Simulation summary

HSE gives IrTi (Pm-3m) (at 4 GPa) (remark: doubtful) a ⟨vF⟩ of 7.209 10⁵ m/s.

GGA-PBEsol predicts that SnCdBe4S6 (P2/m) has a lowest optical phonon frequency at Γ (imaginary shown as negative) of -207.3 cm-1.

rVV10 predicts that SbPOCl8 (Pnma) (at 0.5 GPa) has a calculated minimum direct band gap of 1.445 eV.

r²SCAN predicts that FeCuMg2O3Se (P4/nmm) (remark: doubtful: it includes the strain energy of another functional's geometry) has a formation energy of -1.51 eV/atom.